{"compound": "GaSc3N3As", "space_group": "P3m1", "method": "DFT-PBEsol", "formation energy [eV per atom]": -1.06}
{"compound": "monoclinic Rh₂Pt₄In₇Sn", "space_group": "Pm, No. 6", "method": "DFT (LDA)", "remark": "doubtful: it includes the strain energy of another functional's geometry", "formation energy [eV per atom]": -0.30}
{"compound": "tetragonal Fe₂TlSe₂", "space_group": "I4/mmm, No. 139", "method": "r2SCAN-L", "remark": "doubtful: it includes the strain energy of another functional's geometry", "formation energy [eV per atom]": -0.27}
{"compound": "orthorhombic Hf₂NbFe₄Ge₄", "space_group": "Immm, No. 71", "method": "DFT-r2SCAN", "remark": "doubtful", "formation energy [eV per atom]": -0.30}